Simulation summary

According to PBEsol, AgBSe2 (space group C2/m) has an average volume per atom of 19.6 Å3/atom.

At the optB88-vdW level, ordered GeS$_{0.5}$Se$_{0.5}$ (space group I4$_1$/amd) shows an average volume per atom of 22.3 Å3/atom.

At the HISS level, InK$_2$H$_5$ (space group P4/mmm) (remark: without LO-TO splitting) shows a highest phonon wavenumber at q = 0 (without LO–TO splitting) of 1441 cm^-1.

According to r2SCAN, NbGaF6 (space group P312) (+0.8% biaxial strain in the (0001) plane) (remark: doubtful: it relaxed to a cell whose proportions differ from the given one's by over 8%) has a lowest optical phonon frequency at Γ (imaginary shown as negative) of -53.24 cm^-1, an average high-frequency dielectric constant of 2.519, a n$_∞$ (orientational average) of 1.587 and a birefringence Δn (n$_e$ − n$_o$) of 0.066.

At the r2SCAN level, hexagonal lanthanum oxide (-3% uniaxial strain parallel to [11-20]) shows a strain energy E$_s$ of 4.285 meV per atom and a σ$_{uniaxial}$ (tensile > 0) of -2.779 GPa.

At the TASK level, BiHgBa$_2$Sb (space group P2$_1$/m) shows a D(E) averaged from about 0.4 eV below to about 0.4 eV above E$_F$ of 0.190 states/eV per atom.

According to PBEsol, Ir$_2$MoTi$_3$ (space group Cmmm) has a B$_0$ of 232 GPa.

At the HSE06 level, ordered InP$_{0.4}$As$_{0.6}$ (space group Cm) (at 1.5 GPa) shows an a of 14.02 angstrom, a unit cell dimension b of 4.230 angstrom, a lattice parameter c of 10.35 angstrom, a crystallographic density D$_x$ of 5.351 g/cc, a mean nearest-neighbour (NN) spacing of 2.564 angstrom and a min. In–1NN distance of 2.541 angstrom.

According to PBEsol, NbW3MoC5 (space group P3m1) has an average volume per atom of 10.4 Å3/atom.

At the HSE06 level, Ge2Sn3Si2C (space group Amm2) shows a formation energy from the elements of 0.56 eV/atom.

According to r2SCAN, V$_2$LuLaO$_8$ (space group I-4m2) (+1% equibiaxial strain in (001), other strain components zero) (remark: without LO-TO splitting) has a highest phonon wavenumber at q = 0 (without LO–TO splitting) of 900 cm^-1.

At the AK13 level, HfZnMgO$_4$ (space group Imma) shows a computed minimum direct energy gap of 4.324 eV.